{"formula": "t-HfO₂", "case": "Ir_Hf center", "xc": "DD-RSH-CAM", "remark": "this charge state isn't settled", "Ir–O nearest-neighbour bond length for charge +7 [Å]": 1.82, "displacement of Ir from the lattice site in charge state +7 [Å]": 0.40, "Ir–O nearest-neighbour bond length for charge +6 [Å]": 1.83, "displacement of Ir from the lattice site in charge state +6 [Å]": 0.34, "Ir–O nearest-neighbour bond length for charge +1 [Å]": 1.86, "displacement of Ir from the lattice site in charge state +1 [Å]": 0.37}
{"formula": "wet step in which aqueous HF₂⁻ breaks the Sn-O bond of Sn(OH)₃-OSn(OH)₂CH₃ (tin-oxo resist cluster model)", "case": "pathway with the entering group first bound to the metal, at 1 M etchant with 3 more explicit waters", "xc": "r²SCAN-D4/SMD//B3LYP-D4", "remark": "this method missed its lab check; the change with temperature is unreliable; the metal has fewer neighbors than in many solids, so may react far more easily than its film; the metal may hold too few waters; ωB97M-V's barriers on metals are below measured ones; forms with a further bridge, which can be much lower, were left out", "log10 of the per-bond transition state theory rate in s⁻¹ at 80 °C in 1 M etchant": 6.2}
{"formula": "NZr", "sg": "Fm-3m, no. 225", "case": "vacancy-assisted Ir migration, N-site substitutional–vacancy pair, vacancy also on the N site", "xc": "r2SCAN", "Bader charge on Ir at the saddle point [e]": -2.09, "local magnetic moment on Ir in the transition state [Bohr magnetons]": 0, "transition-state relaxation volume [Å3]": 25.2, "shortest Ir-Zr interatomic distance at the saddle point [Å]": 2.46}
{"formula": "amorphous Ga-Zn-O with Ga:Zn = 5:1", "case": "Ga atom (bonded to 5 O; 3.68 Å from the defect) at an O vacancy holding one H (charge +1; as H on metal; the missing O was bonded to 3 Ga and 1 Zn; nearest metals Ga at 1.7 Å, Ga at 2.1 Å, Ga at 2.3 Å, Zn at 2.8 Å and Ga at 3.5 Å)", "xc": "LAK on r²SCAN geometries", "remark": "such values missed their lab check; a learned potential made the glass", "⁷¹Ga QCC (C_Q) [MHz]": 13.8}
{"formula": "bare β-Si3N4(0001)", "case": "surface N atom (bonded to 2 Si, and to Si of the adsorbate; 0.2 Å below the adsorbate-free surface's top heavy atom) beside reacted SiH3(NiPr2) (split into C6H14NSi (on N and Si), H (on Si) and 2 × H (on N)), coverage 0.67 per nm²", "xc": "PBEsol ΔSCF on r²SCAN+rVV10 geometries", "remark": "its lab check passed, but had no case like this; the surface is metastable, as it has a lower form; other products may be lower", "N 1s binding energy (referenced to the vacuum level of the adsorbate-free surface, calibrated to one measured line) [eV]": 402.93, "N 1s chemical shift referenced to the substrate's own N 1s line [eV]": 0.12}
{"formula": "polar orthorhombic (space group No. 29) Hf₀.₅Zr₀.₅O₂ with Si on 6.25% of cation sites and uncompensated V_O on 1.56% of the O sublattice", "case": "no applied stress, one quasirandom Hf₁₅Zr₁₅Si₂O₆₃ supercell, single-domain homogeneous reversal, Pbcm-mediated, O crossing from one side of the cation planes to the other", "xc": "HSE06 on r²SCAN+rVV10 geometries", "calculated band gap (at the transition state) [eV]": 3.71}
{"formula": "bare Au(111) surface", "case": "ordered monolayer of the sulfonic acid C8H18O3S (R-SO3H → RSO3* + ½ H2, R = octyl), 1-molecule cell, 3.43 molecules/nm²", "xc": "r²SCAN+rVV10 on rev-vdW-DF2 geometries", "remark": "this kind of calculation missed its lab check; such changes were mostly too negative; without the herringbone reconstruction", "work function shift ΔΦ on coating [eV]": 0.82}
{"formula": "thermal ALD of Mo on Mo(111) from MoO2(acac)2, then O3", "case": "doses: 10 Pa for 2 s then 100 Pa for 10 s, with 5 s purges, acac: acetylacetonate", "xc": "a mean-field microkinetic model on optB88-vdW//rev-vdW-DF2 (worse than guessing on published processes)", "remark": "this model missed its lab check; the precursor already loosens a ligand as it lands; the model has no sink for the precursor's carbon, so any that stays limits growth; saturation is unsure, as dense layers rebuild the surface; no growth of Mo, with solid MoO2 favoured; that may be false, as this functional puts deposition too far uphill", "net Mo atom uptake per ALD cycle at 100 °C [atoms/nm²]": 0.00}
{"formula": "adsorbed Co monomer on Cl-modified Rh(111) (¼ ML Cl)", "xc": "transition-state theory on r²SCAN+rVV10", "remark": "not checked against measurements; the search for paths was incomplete; the slab's magnetism may be an artefact; the added element's arrangement is assumed; the prefactor is assumed, and may be tenfold off", "hop frequency per pathway in the easiest direction at 25 °C [s⁻¹]": 1e+07, "hop frequency per pathway in the easiest direction at 100 °C [s⁻¹]": 1.9e+08, "hop frequency per pathway in the easiest direction at 250 °C [s⁻¹]": 5.5e+09, "hop frequency per pathway in the easiest direction at 400 °C [s⁻¹]": 3.9e+10}
{"formula": "diamond (C)", "case": "Zr_C center, charge +1, spin 1/2, about Cs symmetry, nucleus: C with 4 C at 1.51 to 1.55 Å, 2.25 Å from the atom with the most spin, mean of 2 alike", "xc": "PBEsol on HSE06 geometries", "A_iso(¹³C) [MHz]": 5.96, "dipolar part of the ¹³C hyperfine interaction, (A∥ − A_iso)/2 [MHz]": 1.77, "∫(ρ↑ − ρ↓) dV over the atom's Voronoi cell [electrons]": 0.013}
{"formula": "reaction Hf(MeCp)2* → Hf(cyclo[C(CH2)CHCHCHCH])(MeCp)* + H* on Si-terminated HfSi(210) (axes b < c < a)", "xc": "RPBE//rev-vdW-DF2", "remark": "this method puts whole depositions too far uphill; an adsorbate's ring lies on the surface, and has nearly left its metal", "ΔEr (each adsorbed species calculated separately) [eV]": -0.09}
{"formula": "shorted capacitor of polar (Pca21) Hf0.5Zr0.5O2 (001) on Ti-ended TiN(111) and under Mo(110)", "case": "8 cation planes thick, ordered alloy, rock-salt TiN and bcc Mo strained to fit the film, abrupt single-domain model, polarization counted from cubic fluorite, polarized away from the top interface", "xc": "r²SCAN+rVV10", "remark": "not checked against measurements; the film became distorted at an interface", "normal component of the electric field within the film (negative if directed against the polarisation) [MV/cm]": -6.3}
{"formula": "HCl-covered Si(111)-(2×2) adatom–rest-atom reconstruction (3.9 HCl per nm², starting from the bare surface)", "case": "surface area of 1.53 nm² per cell", "xc": "r²SCAN+rVV10", "remark": "a rebuilt layer, which a real surface needn't reach; this method missed its lab check on level shifts", "vacuum potential energy step change from the unmodified surface, relative to the deep-slab potential [eV]": 0.32}
{"formula": "tetragonal (P42/nmc) phase of HfO₂ doped with Lu on 6.25% of cation sites, with 1.56% of the O sites vacant for charge compensation", "case": "coherent with the (001) plane of the polar phase at +2% biaxial strain, in its own most stable orientation, one SQS supercell (Hf₃₀Lu₂O₆₃)", "xc": "r²SCAN+rVV10", "remark": "the tetragonal cell is distorted, and is tetragonal only on average", "average Z*_Born(Lu) [e]": 3.90, "average Z*_Born(Hf) [e]": 5.13, "average Z*_Born(O) [e]": -2.57}
{"formula": "the aqueous cleavage of the Ge-Si bond of GeH(SiH3)2-SiH3 (a cluster model of SiGe) by water (helped by NH3)", "case": "3 further explicit waters, etchant at 1 mol/L, an alternative to the lowest path found, direct path with no adduct", "xc": "ωB97M-V/SMD//B3LYP-D4", "remark": "this method missed its lab check; ωB97M-V's barriers for Ge and SiGe are far above those from measured etch rates", "ΔG‡ at 25 °C (maximum rise in G from the reactants or any prior minimum) [kJ mol⁻¹]": 179.7}
{"formula": "thermal ALD of Pt on Pt(111) using Pt(acac)2 and N₂O", "case": "doses: 10 Pa for 2 s then 100 Pa for 10 s, with 5 s purges, acac: acetylacetonate", "xc": "a mean-field microkinetic model on optB88-vdW//rev-vdW-DF2 (worse than guessing on published processes)", "remark": "this model missed its lab check; the model has no sink for the precursor's carbon, so any that stays limits growth; unlimited, CVD-like growth from an endless supply of gas, with solid C favoured", "net Pt atom uptake per ALD cycle at 400 °C [atoms/nm²]": 3.7}